Computed values

1. bare monoclinic ZrO2(-111), reaction ZnEt* → Zn* + Et* (further dissociation; following ZnEt2 → ZnEt* + Et*; the grafted Zn is bonded to one O of the surface), 1.33 nm² cell: r2SCAN+rVV10 (remark: the saddle may be that of another motion) TS distance between the C and Zr atoms that become bonded 2.34 Å, TS distance between the Zn and O atoms that become bonded 1.90 Å, TS bond length of the Zn–C bond that is cleaved 3.20 Å, lower bound on ν_imag at the transition state 51 cm-1